Task: estimate the r²SCAN result for CsCl-type NdMg.
Answer: Nd 5d contribution to N(EF) in states per eV per Nd atom 1.74

Q: What does r²SCAN give for the 155Gd Mössbauer spectrum of FrGdMo2O8 (No. 13)?
A: The isomer shift δ at the Gd site referred to a source embedded in SmPd3 is 0.57 mm/s, the Gd quadrupole coupling constant is -5.89 mm/s, the principal EFG component Vzz at the Gd site is -13.4 ×10²¹ V/m² and the Gd quadrupolar asymmetry parameter ηQ is 0.06.